BaVAs2O8 (space group C2/m); r2SCAN; shortest center-to-vertex distance in the V coordination polyhedron: 1.866 angstrom; longest V–neighbour distance in the first coordination sphere: 1.949 angstrom
Ca3V2O8 (space group C2/m, No. 12); r2SCAN; shortest center-to-vertex distance in the V coordination polyhedron: 1.684 angstrom; longest V–neighbour distance in the first coordination sphere: 1.731 angstrom